Calculated properties

Calculations on the reaction La(en)* + 3 Cl* → La vacancy + LaCl3(en)(g) (en = ethylenediamine) at a top La atom (originally bonded to 8 Cl) on LaCl3(10-10) surface (cell area 1.96 nm²) with r2SCAN+rVV10 (remark: not checked against measurements) yield a desorption energy (E_des) of the etch product of 4.74 eV. With ωB97M-V//r2SCAN+rVV10, we obtain for the reaction Zn(hfac)2* → Zn vacancy + Zn(hfac)2(g) at a top Zn atom (originally bonded to 5 F) on ZnF2(101) surface (cell area 1.32 nm²) (remark: not checked against measurements; a state may be metastable; a structure isn't fully relaxed) a desorption energy (E_des) of the etch product of 3.29 eV. With ωB97M-V//r2SCAN+rVV10, we obtain for the reaction Hf(SCH3)4* → Hf vacancy + Hf(SCH3)4(g) at a top Hf atom (originally bonded to 6 F; already out on the surface, 6.3 Å from its lattice site) on fluorinated m-HfO2(-111) with 18.3 F/nm² (rebuilt surface geometry, in-plane cell area 1.31 nm²) (remark: not checked against measurements; includes a rearrangement of the surface; the surface has many rebuilt forms, and lower ones may exist; the surface is metastable, as it has a lower form) a desorption energy (E_des) of the etch product of 3.85 eV. With r2SCAN+rVV10, we obtain for the reaction Al(CF3COO)3* → Al vacancy + Al(CF3COO)3(g) at a top Al atom (originally bonded to 5 F) on 5-coordinate surface site on α-AlF3(01-12) (cell area 1.92 nm²) (remark: not checked against measurements; a state may be metastable) a desorption energy (E_des) of the etch product of 5.52 eV. With r2SCAN+rVV10, we obtain for the reaction Sc(PEt3)2* + 3 F* → Sc vacancy + ScF3(PEt3)2(g) at a top Sc atom (originally bonded to 5 F) on fivefold site of ScF3(100) (cell area 1.62 nm²) (remark: not checked against measurements; a state may be metastable; includes a rearrangement of the surface; the vacancy's form may be peculiar to r2SCAN+rVV10) a desorption energy (E_des) of the etch product of 4.58 eV. Calculations on the reaction AlCl3(NMe3)2* + 3 H* (on O) → Al vacancy holding 3 H + AlCl3(NMe3)2(g) at a top Al atom (originally bonded to 3 O) on adsorbate-free α-Al2O3(0001) (cell area 1.37 nm²) with ωB97M-V//r2SCAN+rVV10 (remark: not checked against measurements; a state may be metastable) yield a desorption energy (E_des) of the etch product of 1.93 eV.